Calculations on NbAu₃Te₄ (P-43m) (T = 300 K) with r2SCAN+rVV10 yield an ω at 50% κ_ph accumulation (100 nm grains) of 24 cm-1 and an ω at 90% κ_ph accumulation (100 nm grains) of 38 cm-1.
Calculations on ordered Sc₀.₁₂₅Al₀.₈₇₅N (Cm) with r2SCAN yield a binding energy E_b of the Frohlich hole polaron of 242 meV and an electron Fröhlich polaron binding energy of 75 meV.
With r2SCAN + spin-orbit coupling, we obtain for electron transport in ordered Mg₀.₇₅Hg₀.₂₅O (Cmmm) a S (900 K, doping 1e+18 cm⁻³) of -468 μV K⁻¹, a S (900 K, doping 1e+19 cm⁻³) of -275 μV K⁻¹ and a S (900 K, doping 1e+20 cm⁻³) of -110 μV K⁻¹.
With r2SCAN + spin-orbit coupling, we obtain for electron transport in Lu₂O₂S (P-3m1) a highest power factor normalised by the relaxation time at room temperature of 9.4 ×10¹⁰ W/(m K² s), a highest power factor normalised by the relaxation time at 600 K of 26 ×10¹⁰ W/(m K² s) and a highest power factor normalised by the relaxation time at 900 K of 48 ×10¹⁰ W/(m K² s).
With r2SCAN, we obtain for Sc₂Se₃O₁₀ (P2₁/c) a r.m.s. amplitude of vibration of scandium parallel to the a axis at 298 K of 0.075 angstrom, a square root of the b-axis mean-square displacement of Sc at 298 K of 0.082 angstrom, a u_rms of Sc along c at 298 K of 0.098 angstrom, a r.m.s. amplitude of vibration of selenium parallel to the a axis at 298 K of 0.085 angstrom, a square root of the b-axis mean-square displacement of Se at 298 K of 0.087 angstrom and a u_rms of Se along c at 298 K of 0.094 angstrom.
Calculations on CuNd₂KS₄ (Cmcm) with r2SCAN yield an electronic contribution to the dielectric constant of 5.92, a lattice contribution to the permittivity ε_latt of 8.96, a refractive index of 2.43, a birefringence of 0.254, a below-gap reflectance of 0.174 and an electronic polarisability of 29.3 Å³ per formula unit.
Calculations on spiroffite-type Co₂Te₃O₈ with r2SCAN+U yield an average vibrational frequency of the cobalt atoms of 201 cm-1, an average vibrational frequency of the tellurium atoms of 182 cm-1 and an average vibrational frequency of the oxygen atoms of 426 cm-1.
With r2SCAN, we obtain for ZnCuLaAs₂ (P3m1) a shortest Zn–As bond length of 2.48 angstrom, a shortest Cu–As bond length of 2.50 angstrom and a shortest La–As bond length of 2.99 angstrom.
Calculations on Ti3V2O9 (C2/c) with r2SCAN+U yield an rms vibrational amplitude of titanium along a single axis at T = 0 K of 0.040 angstrom, an rms vibrational amplitude of vanadium along a single axis at T = 0 K of 0.038 angstrom and an rms vibrational amplitude of oxygen along a single axis at T = 0 K of 0.053 angstrom.
With r2SCAN, we obtain for orthorhombic ZnSnN2 (Pna21) a mean longitudinal optical phonon energy of 74 meV.
Calculations on holes in AlLuO₃ (I4/mcm) with HSE06 + spin-orbit coupling yield a S (300 K, doping 1e+18 cm⁻³) of 776 μV K⁻¹, a S (300 K, doping 1e+19 cm⁻³) of 578 μV K⁻¹, a S (300 K, doping 1e+20 cm⁻³) of 383 μV K⁻¹ and a S (300 K, doping 1e+21 cm⁻³) of 201 μV K⁻¹.
Calculations on ordered Hf₀.₅Zr₀.₅O₂ (Cmmm) with r2SCAN yield a r.m.s. amplitude of vibration of oxygen parallel to the a axis at 298 K of 0.079 angstrom, a square root of the b-axis mean-square displacement of O at 298 K of 0.079 angstrom and a u_rms of O along c at 298 K of 0.067 angstrom.
With r2SCAN+rVV10, we obtain for WO₂F₂ (Cmcm) a shortest W–O bond length of 1.75 angstrom and a shortest W–F bond length of 1.86 angstrom.
Calculations on Ti₂CuO₅ (C2/c) (T = 600 K) with r2SCAN yield a median heat-carrier MFP of 6.9 nm, a median velocity of the phonons responsible for heat conduction of 3.5 km s⁻¹ and a median lifetime of heat-carrying phonons of 1.7 ps.
Calculations on Lu₂BaTe₄ (Pnma) (T = 300 K) with r2SCAN+rVV10 yield a median group velocity v_g of the heat carriers in the most thermally resistive direction of 1.2 km s⁻¹ and a median relaxation time τ of the heat carriers in the most thermally resistive direction of 19 ps.
With r2SCAN, we obtain for Sc4ZrN5 (Immm) a resistivity ρ_a at room temperature of 15 μΩ cm, an electrical resistivity along the b axis at room temperature of 13 μΩ cm and a resistivity ρ_c at room temperature of 22 μΩ cm.